DFT results

Formula  Space group  Functional  Result  experimental value
Sr18BiV11O48  Cm  r2SCAN  density 4.64 g/cm³; energy above competing phases 16 meV/atom; cohesive energy 5.87 eV/atom  -
SrCa3Ni13  R3m  r2SCAN  density 6.26 g/cm³; energy above competing phases 93 meV/atom; cohesive energy 4.03 eV/atom; states at Fermi level 0.72 per eV per atom  -
La27As22Te7  C2/m  r2SCAN+rVV10  density 5.95 g/cm³; energy above competing phases 33 meV/atom; cohesive energy 5.37 eV/atom; states at Fermi level 0.09 per eV per atom  -
CsWO3F  P-1  r2SCAN  density 5.72 g/cm³; energy above competing phases 8 meV/atom; cohesive energy 5.60 eV/atom  -
Zr2Pb  Pnma  r2SCAN  density 9.35 g/cm³; energy above competing phases 12 meV/atom; cohesive energy 5.05 eV/atom; states at Fermi level 0.70 per eV per atom  -
cubic KBiO3  Pn-3  r2SCAN  density 5.83 g/cm³; energy above competing phases 6 meV/atom; cohesive energy 3.61 eV/atom  -
CaVO2  R-3m  r2SCAN+U  density 4.40 g/cm³; energy above competing phases 26 meV/atom  -
SrPtSb-type BaPtAs  -  r2SCAN  density 8.65 g/cm³; energy above competing phases 21 meV/atom; cohesive energy 4.66 eV/atom; states at Fermi level 0.55 per eV per atom  -
Li3Ca3RhPd2  P-62m  BEEF-vdW  density 3.97 g/cm³; states at Fermi level 0.41 per eV per atom  -
Ba2BiInSe5  Cmc21  r2SCAN+rVV10  density 6.02 g/cm³; energy above competing phases -24 meV/atom; cohesive energy 4.01 eV/atom  density = 6.049 g/cm³ (single crystal, 293 K, X-ray density, single-crystal X-ray diffraction)
Ti5PtB8  P-6m2  r2SCAN  density 6.43 g/cm³; energy above competing phases 58 meV/atom; cohesive energy 6.66 eV/atom; states at Fermi level 0.39 per eV per atom  -
MgNb2Se4  Pbcn  r2SCAN  density 6.00 g/cm³; energy above competing phases 39 meV/atom; cohesive energy 4.65 eV/atom  -
ThNiCu2  R-3m  r2SCAN  density 10.93 g/cm³; energy above competing phases 86 meV/atom; cohesive energy 4.76 eV/atom; states at Fermi level 0.71 per eV per atom  -
Ta4Re3Pd  P4/mmm  r2SCAN  density 17.70 g/cm³; energy above competing phases 126 meV/atom; cohesive energy 7.68 eV/atom; states at Fermi level 0.65 per eV per atom  -
Ag16In16PSe15S15At  P1  HSEsol  density 5.52 g/cm³; energy above competing phases 18 meV/atom  -
ScO(IO3)  Pnma  r2SCAN+D4  density 4.17 g/cm³; energy above competing phases 65 meV/atom  -
PdZr7W16O64  R3  r2SCAN  density 5.11 g/cm³; energy above competing phases 61 meV/atom; cohesive energy 6.54 eV/atom  -
LiAgZnSnTe4  I-4  r2SCAN+rVV10  density 5.40 g/cm³; energy above competing phases 17 meV/atom; cohesive energy 2.94 eV/atom  -
MnPd5Cd4  P4/mmm  r2SCAN  density 10.43 g/cm³; energy above competing phases 7 meV/atom; cohesive energy 3.27 eV/atom; states at Fermi level 0.24 per eV per atom  -
VSbO5  C2/c  r2SCAN+U+rVV10  density 4.25 g/cm³; energy above competing phases -11 meV/atom  -
CsTa14W2Si16N40  Amm2  r2SCAN  density 7.08 g/cm³; energy above competing phases 36 meV/atom; cohesive energy 6.63 eV/atom; states at Fermi level 0.13 per eV per atom  -
Ac4Si2PO8Cl  P21/m  r2SCAN+rVV10  density 6.97 g/cm³; energy above competing phases 42 meV/atom; cohesive energy 6.61 eV/atom  -
TiTa2CO2  Amm2  r2SCAN  density 11.02 g/cm³; energy above competing phases 358 meV/atom; cohesive energy 7.31 eV/atom; states at Fermi level 0.14 per eV per atom  -
KScTeSe  R3m  r2SCAN+rVV10  density 4.20 g/cm³; energy above competing phases 16 meV/atom; cohesive energy 4.25 eV/atom  -
Si8BC6N  Pmn21  r2SCAN  density 3.18 g/cm³; cohesive energy 6.19 eV/atom  -
Ca2CdO3  C2/m  r2SCAN+rVV10  density 5.00 g/cm³; energy above competing phases 0 meV/atom; cohesive energy 5.02 eV/atom  -
Mo4AgB4Sb  I-42m  PBEsol  density 8.62 g/cm³; energy above competing phases 75 meV/atom; states at Fermi level 0.39 per eV per atom  -
Zn5Si28P4  P2/m  r2SCAN+rVV10  density 2.64 g/cm³; energy above competing phases 77 meV/atom; cohesive energy 4.26 eV/atom  -
Cs2HfS4  Cmcm  r2SCAN+rVV10  density 4.49 g/cm³; energy above competing phases 37 meV/atom; cohesive energy 4.45 eV/atom  -
InGaO3  R-3  r2SCAN  density 6.94 g/cm³; energy above competing phases 44 meV/atom; cohesive energy 4.68 eV/atom  -
orthorhombic CsPbCl3  Pnma  r2SCAN+rVV10  density 4.29 g/cm³; energy above competing phases 10 meV/atom; cohesive energy 3.39 eV/atom  density = 4.24 g/cm³ (orthorhombic, 298 K)
α-ZrSi  Pnma  r2SCAN  density 5.61 g/cm³; energy above competing phases -102 meV/atom; cohesive energy 6.16 eV/atom; states at Fermi level 0.22 per eV per atom  density = 5.65 g/cm³ (FeB type, x-ray)